Relaxed structures from a DFT study of atomic F adsorbed on Ru(0001) precovered with 13.8 O per nm²

They can include metastable forms and reference structures, such as a clean host or a free molecule. Learned potentials proposed many of the starting structures, and made any amorphous part.

A slab (FO14Ru64), relaxed in rev-vdW-DF2 with the first 32 atoms held:
79
Lattice="10.8425 0 0 -5.4212 9.3898 0 0 0 22.5" pbc="T T F"
Ru 0 1.565 6
Ru 2.711 1.565 6
Ru 5.421 1.565 6
Ru 8.132 1.565 6
Ru -1.355 3.912 6
Ru 1.355 3.912 6
Ru 4.066 3.912 6
Ru 6.777 3.912 6
Ru -2.711 6.26 6
Ru 0 6.26 6
Ru 2.711 6.26 6
Ru 5.421 6.26 6
Ru -4.066 8.607 6
Ru -1.355 8.607 6
Ru 1.355 8.607 6
Ru 4.066 8.607 6
Ru 1.355 0.783 8.138
Ru 4.066 0.783 8.138
Ru 6.777 0.783 8.138
Ru 9.487 0.783 8.138
Ru 0 3.13 8.138
Ru 2.711 3.13 8.138
Ru 5.421 3.13 8.138
Ru 8.132 3.13 8.138
Ru -1.355 5.477 8.138
Ru 1.355 5.477 8.138
Ru 4.066 5.477 8.138
Ru 6.777 5.477 8.138
Ru -2.711 7.825 8.138
Ru 0 7.825 8.138
Ru 2.711 7.825 8.138
Ru 5.421 7.825 8.138
Ru -0.013 6.258 10.25
Ru -4.07 8.609 10.231
Ru -0.005 1.576 10.258
Ru 2.724 1.562 10.301
Ru 5.423 1.574 10.262
Ru 8.131 1.569 10.264
Ru -1.357 3.916 10.271
Ru 1.34 3.909 10.253
Ru 4.069 3.916 10.259
Ru 6.774 3.918 10.264
Ru -2.712 6.26 10.257
Ru 2.705 6.263 10.276
Ru 5.415 6.26 10.268
Ru -1.357 8.631 10.3
Ru 1.353 8.616 10.257
Ru 4.059 8.609 10.268
Ru 1.383 0.794 12.388
Ru 6.77 0.762 12.442
Ru 2.693 3.094 12.408
Ru 5.401 3.145 12.442
Ru -0.04 7.827 12.406
Ru -2.691 7.852 12.387
Ru 3.965 0.72 12.516
Ru 9.49 0.782 12.484
Ru 0.02 3.114 12.472
Ru 8.122 3.13 12.483
Ru -1.362 5.513 12.471
Ru 1.338 5.469 12.489
Ru 4.052 5.467 12.48
Ru 6.775 5.485 12.485
Ru 2.691 7.823 12.481
Ru 5.4 7.814 12.471
O 5.39 1.554 13.586
O -4.023 8.638 13.617
O 0.071 1.549 13.673
O 8.114 1.558 13.681
O 4.018 3.839 13.663
O -1.346 3.924 13.669
O 1.386 3.85 13.686
O 6.759 3.907 13.685
O -2.691 6.339 13.673
O -0.038 6.319 13.687
O 2.694 6.253 13.685
O 5.418 6.255 13.692
O 1.265 8.607 13.663
O 4.057 8.612 13.69
F 3.462 0.4 14.384

A slab (FO14Ru64), relaxed in rev-vdW-DF2 with the first 32 atoms held:
79
Lattice="10.8425 0 0 -5.4212 9.3898 0 0 0 22.5" pbc="T T F"
Ru 0 1.565 6
Ru 2.711 1.565 6
Ru 5.421 1.565 6
Ru 8.132 1.565 6
Ru -1.355 3.912 6
Ru 1.355 3.912 6
Ru 4.066 3.912 6
Ru 6.777 3.912 6
Ru -2.711 6.26 6
Ru 0 6.26 6
Ru 2.711 6.26 6
Ru 5.421 6.26 6
Ru -4.066 8.607 6
Ru -1.355 8.607 6
Ru 1.355 8.607 6
Ru 4.066 8.607 6
Ru 1.355 0.783 8.138
Ru 4.066 0.783 8.138
Ru 6.777 0.783 8.138
Ru 9.487 0.783 8.138
Ru 0 3.13 8.138
Ru 2.711 3.13 8.138
Ru 5.421 3.13 8.138
Ru 8.132 3.13 8.138
Ru -1.355 5.477 8.138
Ru 1.355 5.477 8.138
Ru 4.066 5.477 8.138
Ru 6.777 5.477 8.138
Ru -2.711 7.825 8.138
Ru 0 7.825 8.138
Ru 2.711 7.825 8.138
Ru 5.421 7.825 8.138
Ru -2.713 6.273 10.248
Ru -0.015 6.282 10.245
Ru 4.047 8.61 10.25
Ru 0.003 1.573 10.268
Ru 2.708 1.574 10.265
Ru 5.421 1.566 10.268
Ru 8.128 1.57 10.267
Ru -1.361 3.919 10.275
Ru 1.361 3.899 10.251
Ru 4.064 3.903 10.264
Ru 6.772 3.913 10.253
Ru 2.718 6.276 10.279
Ru 5.413 6.256 10.294
Ru -4.065 8.61 10.254
Ru -1.357 8.61 10.267
Ru 1.36 8.608 10.275
Ru 5.438 3.162 12.449
Ru 1.347 5.502 12.357
Ru 6.753 5.511 12.41
Ru 4.065 5.557 12.438
Ru 5.42 7.791 12.394
Ru 1.357 0.785 12.489
Ru 4.067 0.796 12.483
Ru 6.793 0.777 12.491
Ru 9.497 0.824 12.471
Ru 0.013 3.15 12.476
Ru 8.123 3.146 12.485
Ru 2.707 3.153 12.465
Ru -1.361 5.498 12.488
Ru 2.729 7.735 12.494
Ru -2.74 7.817 12.469
Ru 0.018 7.817 12.473
O 4.091 3.996 13.617
O 4.105 8.597 13.624
O 0.01 1.581 13.692
O 2.719 1.587 13.693
O 5.432 1.593 13.671
O 8.132 1.573 13.698
O -1.352 3.929 13.68
O 1.392 3.997 13.654
O 6.742 3.994 13.672
O -2.78 6.263 13.685
O 0.065 6.261 13.676
O -4.114 8.555 13.675
O -1.36 8.598 13.668
O 1.384 8.578 13.683
F 3.272 6.363 14.166

A slab (FO14Ru64), relaxed in rev-vdW-DF2 with the first 32 atoms held:
79
Lattice="10.8425 0 0 -5.4212 9.3898 0 0 0 22.5" pbc="T T F"
Ru 0 1.565 6
Ru 2.711 1.565 6
Ru 5.421 1.565 6
Ru 8.132 1.565 6
Ru -1.355 3.912 6
Ru 1.355 3.912 6
Ru 4.066 3.912 6
Ru 6.777 3.912 6
Ru -2.711 6.26 6
Ru 0 6.26 6
Ru 2.711 6.26 6
Ru 5.421 6.26 6
Ru -4.066 8.607 6
Ru -1.355 8.607 6
Ru 1.355 8.607 6
Ru 4.066 8.607 6
Ru 1.355 0.783 8.138
Ru 4.066 0.783 8.138
Ru 6.777 0.783 8.138
Ru 9.487 0.783 8.138
Ru 0 3.13 8.138
Ru 2.711 3.13 8.138
Ru 5.421 3.13 8.138
Ru 8.132 3.13 8.138
Ru -1.355 5.477 8.138
Ru 1.355 5.477 8.138
Ru 4.066 5.477 8.138
Ru 6.777 5.477 8.138
Ru -2.711 7.825 8.138
Ru 0 7.825 8.138
Ru 2.711 7.825 8.138
Ru 5.421 7.825 8.138
Ru 8.119 1.587 10.231
Ru 0.001 1.579 10.295
Ru 2.699 1.578 10.252
Ru 5.418 1.574 10.292
Ru -1.357 3.917 10.269
Ru 1.346 3.913 10.273
Ru 4.05 3.917 10.252
Ru 6.787 3.918 10.25
Ru -2.713 6.263 10.265
Ru -0.005 6.268 10.27
Ru 2.711 6.264 10.262
Ru 5.418 6.271 10.272
Ru -4.062 8.61 10.268
Ru -1.354 8.604 10.252
Ru 1.349 8.607 10.251
Ru 4.068 8.599 10.251
Ru 4.112 0.8 12.401
Ru 6.741 0.805 12.41
Ru 9.469 0.778 12.365
Ru 5.425 3.099 12.4
Ru 1.332 0.793 12.489
Ru -0.003 3.064 12.517
Ru 2.736 3.114 12.455
Ru 8.116 3.1 12.455
Ru -1.349 5.476 12.486
Ru 1.365 5.506 12.475
Ru 4.065 5.477 12.49
Ru 6.781 5.471 12.489
Ru -2.705 7.831 12.496
Ru 2.719 7.834 12.49
Ru 0 7.864 12.466
Ru 5.424 7.86 12.479
O 2.791 1.546 13.648
O 8.111 1.535 13.643
O 1.369 3.921 13.646
O 6.744 3.844 13.67
O -1.368 3.891 13.669
O 4.109 3.852 13.668
O -2.696 6.259 13.696
O 0.005 6.286 13.677
O 2.708 6.269 13.704
O 5.424 6.275 13.678
O -4.062 8.629 13.693
O -1.32 8.682 13.68
O 1.332 8.678 13.674
O 4.083 8.676 13.673
F 0.196 1.713 14.13

A slab (FO14Ru64), relaxed in rev-vdW-DF2 with the first 32 atoms held:
79
Lattice="10.8425 0 0 -5.4212 9.3898 0 0 0 22.5" pbc="T T F"
Ru 0 1.565 6
Ru 2.711 1.565 6
Ru 5.421 1.565 6
Ru 8.132 1.565 6
Ru -1.355 3.912 6
Ru 1.355 3.912 6
Ru 4.066 3.912 6
Ru 6.777 3.912 6
Ru -2.711 6.26 6
Ru 0 6.26 6
Ru 2.711 6.26 6
Ru 5.421 6.26 6
Ru -4.066 8.607 6
Ru -1.355 8.607 6
Ru 1.355 8.607 6
Ru 4.066 8.607 6
Ru 1.355 0.783 8.138
Ru 4.066 0.783 8.138
Ru 6.777 0.783 8.138
Ru 9.487 0.783 8.138
Ru 0 3.13 8.138
Ru 2.711 3.13 8.138
Ru 5.421 3.13 8.138
Ru 8.132 3.13 8.138
Ru -1.355 5.477 8.138
Ru 1.355 5.477 8.138
Ru 4.066 5.477 8.138
Ru 6.777 5.477 8.138
Ru -2.711 7.825 8.138
Ru 0 7.825 8.138
Ru 2.711 7.825 8.138
Ru 5.421 7.825 8.138
Ru 1.353 8.61 10.241
Ru 4.059 8.61 10.25
Ru 0.004 1.575 10.251
Ru 2.71 1.574 10.264
Ru 5.404 1.584 10.255
Ru 8.124 1.571 10.297
Ru -1.351 3.923 10.253
Ru 1.346 3.918 10.268
Ru 4.067 3.912 10.269
Ru 6.765 3.918 10.255
Ru -2.711 6.256 10.256
Ru -0.007 6.259 10.252
Ru 2.705 6.269 10.273
Ru 5.416 6.265 10.268
Ru -4.077 8.623 10.262
Ru -1.359 8.637 10.305
Ru 6.793 0.799 12.394
Ru 9.447 0.802 12.412
Ru 8.128 3.094 12.409
Ru -2.692 7.828 12.395
Ru -0.028 7.814 12.404
Ru 1.359 0.778 12.473
Ru -0.031 3.117 12.464
Ru 2.716 3.134 12.479
Ru 5.445 3.128 12.466
Ru -1.352 5.509 12.482
Ru 1.34 5.488 12.482
Ru 4.065 5.478 12.479
Ru 6.786 5.479 12.49
Ru 5.407 7.827 12.483
Ru 2.714 7.861 12.454
Ru 4.067 0.682 12.588
O 1.337 8.658 13.631
O -0.068 1.552 13.665
O 2.7 1.587 13.69
O 5.495 1.569 13.665
O -1.402 3.874 13.664
O 1.337 3.906 13.67
O 4.082 3.904 13.681
O 6.821 3.857 13.678
O -2.693 6.307 13.678
O -0.01 6.299 13.701
O 2.706 6.289 13.669
O 5.416 6.258 13.695
O -4.029 8.598 13.655
O 4.029 8.679 13.68
F -1.323 8.865 14.236
